crystal, space group, system, method, remark, result
CuZrWO6, P42nm, -1% biaxial strain in the (110) plane, PBEsol, doubtful, energy relative to the unstrained cell 3.283 meV/atom
GeYSbS4, I-4m2, at 1 GPa, LDA, -, calculated band gap 0.00 eV
Cd3Ge2MgO6, P4mm, keeping the Cd3Sn2MgO6 lattice, rVV10, -, mean distance to the nearest neighbour 2.195 Å; mean distance from the Ge site to its 4 nearest neighbours 2.245 Å
orthorhombic AlCsH4, -, -, PET-MAD-S 1.6 (machine-learned potential), -, shear modulus (Hill average) 4.48 GPa; Young's modulus (Hill average) 11.53 GPa; energy relative to the I-4m2 structure -36.49 meV/atom; Poisson's ratio (Hill average) 0.287; longitudinal speed of sound in a polycrystal 2.542 km/s; transverse speed of sound in a polycrystal 1.389 km/s